Computed values

crystal & symmetry & case & functional & remark & result \\
\hline
triclinic ordered Pd$_4$AuAl$_{0.5}$In$_{0.5}$ & No. 2 & - & GGA-PBEsol & - & electronic DOS in a window of about ±0.4 eV centered on the Fermi energy 0.627 states/eV per atom; polycrystalline shear modulus in the Voigt-Reuss-Hill approximation 47.11 GPa; VRH-averaged elastic modulus E 130.2 GPa; maximum phonon frequency at Γ (simulation cell) 217.8 cm-1; ΔE$_{mix}$ vs. C2/m Pd$_4$AuIn and C2/m Pd$_4$AuAl 4.155 meV/atom; ν$_H$ 0.382 \\
tetragonal Zn$_2$IrSc & No. 139 & - & r²SCAN & - & formation energy from the elements -0.60 eV/atom \\
orthorhombic CuBSSe & No. 24 & - & SG4 & doubtful: it includes the strain energy of another functional's geometry & formation energy from the elements -0.24 eV/atom \\
tetragonal AlRhCuNb & No. 99 & - & GGA-PBEsol & - & intrinsic resistivity at 300 K 26.6 μΩ cm \\
rhombohedral PtNiF$_6$ & No. 148 & +0.75% biaxial strain in the (10-10) plane & GGA-PBEsol & - & maximum atom-resolved spin moment 1.610 μ_B; strain energy per atom 0.394 meV/atom; mean in-plane stress (negative in compression) 0.709 GPa \\
antiperovskite AlLu$_3$C & - & - & r²SCAN & without LO-TO splitting & highest Γ-point phonon frequency 402 cm-1 \\
MoCuAl & Fmmm & - & HSEsol & - & electronic DOS in a window of about ±0.2 eV centered on the Fermi energy 0.322 states/eV per atom \\
monoclinic Te$_4$Sb$_3$AsCl$_4$ & No. 8 & - & rVV10 & - & shortest Te–neighbor distance in the first coordination shell 2.761 angstrom; largest Te–ligand distance in the first coordination shell 3.053 angstrom \\
rhombohedral MgCN$_2$ (magnesium carbodiimide) & No. 166 & +2.25% biaxial strain in the (0001) plane, other dimensions held & TASK & - & calculated energy band gap 5.49 eV \\
tetragonal RhZrHf$_2$ & No. 123 & +1.6% uniaxial strain along [110] & r²SCAN & - & lowest zone-center optical phonon frequency (negative if imaginary) 74.10 cm-1 \\
Ra2ZnSeO6 & Fm-3m & - & r²SCAN & without LO-TO splitting & highest Γ-point phonon frequency 586 cm-1 \\
tetragonal La$_2$MgSiO$_6$ & No. 87 & -2.4% biaxial strain in the (001) plane & mBEEF & - & strain energy per atom 14.85 meV/atom; mean in-plane stress (negative in compression) -9.027 GPa \\
Ti2Zr4N3 & Cm & - & GGA-PBEsol & - & lowest zone-center optical phonon frequency (negative if imaginary) 123.2 cm-1; λ$_{ep}$ 0.501; conduction-electron mean free path at room temperature 2.101 nm \\
monoclinic ordered Sn$_{0.5}$Ge$_{0.5}$S$_{0.5}$Te$_{0.25}$Se$_{0.25}$ & No. 6 & - & rVV10 & - & cell volume per atom 26.9 Å³/atom \\
monoclinic InNaRb$_2$I$_4$ & No. 10 & - & HSE06 & - & calculated energy band gap 3.46 eV \\
Sr6SnPbNF & F-43m & - & HSE06 & - & calculated lowest direct bandgap 0.345 eV; hole conductivity effective mass (directional harmonic mean) 0.071 m₀ \\
orthorhombic ordered FeSn$_{0.5}$Ge$_{0.5}$ & No. 71 & - & PBEsol+DMFT & - & highest long-lived on-site d-electron moment in the paramagnetic (PM) phase 0.351 μ_B; largest instantaneous d-shell magnetic moment 1.730 μ_B; m*/m$_{band}$ 1.646 \\
trigonal Ga$_2$In$_4$P$_3$As$_3$ & No. 156 & at 4 GPa & HSE06 & - & calculated lowest direct bandgap 1.022 eV \\
Hf2SnSSe5 & P3m1 & +2.4% uniaxial strain along [11-20], other dimensions held & rVV10 & - & lowest zone-center optical phonon frequency (negative if imaginary) 16.33 cm-1 \\
Zr2TaIr & P42/mmc & on the lattice of Ti2TaIr & GGA-PBEsol & - & intrinsic resistivity at 300 K 28.0 μΩ cm \\
Sr3Zn3BiAs2H3 & R3 & at 7.5 GPa & GGA-PBEsol & - & lowest zone-center optical phonon frequency (negative if imaginary) 77.43 cm-1 \\
tetragonal Ni$_2$LuYSb$_2$ & No. 115 & 2 + 2 superlattice & PET-OMat-S (machine-learned potential) & - & formation energy from the elements -0.89 eV/atom \\
orthorhombic Au$_4$Sc$_2$HgAgSi$_4$ & No. 44 & - & LDA & doubtful: it includes the strain energy of another functional's geometry & formation energy from the elements -0.38 eV/atom \\
CsNaSeF₆ & P312 & -1% isotropic strain within the (0001) plane & HSE06+BSE & - & binding energy of the lowest zero-momentum exciton 2.467 eV; lowest dipole-allowed exciton energy 3.424 eV; n$_{BSE}$(589 nm) 1.634 \\
tetragonal Al$_3$CuRh$_2$W$_2$ & No. 99 & on the lattice of W2Ag2CuAl3 & HSE12s+SOC & - & electronic DOS in a window of about ±0.2 eV centered on the Fermi energy 0.408 states/eV per atom \\
AlFe$_2$B$_2$ MAB phase & - & - & GGA-PBEsol & - & lowest zone-center optical phonon frequency (negative if imaginary) 210.6 cm-1 \\
tetragonal FeCaO$_2$ & No. 123 & - & r²SCAN & - & electronic DOS in a window of about ±0.2 eV centered on the Fermi energy 0.294 states/eV per atom; mean Fermi velocity ⟨v$_F$⟩ 3.754 10⁵ m/s; spin polarization near the Fermi level -65.30 %; maximum atom-resolved spin moment 3.238 μ_B \\
monoclinic TeS$_2$ (tellurium disulfide) & No. 5 & +3.6% biaxial strain in the (100) plane & r²SCAN+D4 & - & strain energy per atom 10.66 meV/atom; mean in-plane stress (negative in compression) 1.746 GPa \\
orthorhombic Tl$_2$H$_2$I$_3$Br & No. 42 & -1% biaxial strain in the (001) plane & r²SCAN & - & strain energy per atom 0.596 meV/atom; mean in-plane stress (negative in compression) -0.299 GPa \\
trigonal Zn$_2$PtHf$_3$ & No. 164 & - & SOGGA11 & - & cell volume per atom 18.8 Å³/atom \\
rhombohedral ordered Sn$_{0.125}$Si$_{0.875}$ & No. 160 & - & PET-MAD-S 1.6 (machine-learned potential) & - & cell volume per atom 21.8 Å³/atom \\
tetragonal In$_4$PdNi & No. 123 & - & HSE12s+SOC & - & electronic DOS in a window of about ±0.2 eV centered on the Fermi energy 0.305 states/eV per atom \\